DFT results

low-density a-InGaZnO4 model with ρ = 5.53 g·cm⁻³, H atom (of a hydroxyl; nearest O at 0.968 and 2.69 Å; its O has Zn at 1.97 Å (which has 4 O), Ga at 2.21 Å (5 O), In at 2.25 Å (6 O)) at interstitial H (charge +1; as a hydroxyl; nearest metals Zn at 2.5 Å, Ga at 2.7 Å, In at 2.8 Å, Zn at 2.9 Å and Zn at 3.0 Å) / LAK on r2SCAN geometries (remark: such values missed their lab check, which had only other elements; a learned potential made the glass) / nuclear quadrupole coupling constant C_Q of ²H 0.298 MHz / η_Q 0.01